First-principles data

crystal & case & functional & total spin population on the Al atoms [electrons] & total spin population on the Cl atoms [electrons] & total spin population on the Ga atoms [electrons] & total spin population on the O atoms [electrons] \\
\hline
corundum (alumina) & chlorine substitutional on oxygen next to a gallium substitutional on aluminum, charge +2, spin 1/2, about C1 symmetry & DFT-HSE06 & -0.02 & 0.01 & 0.00 & 1.02 \\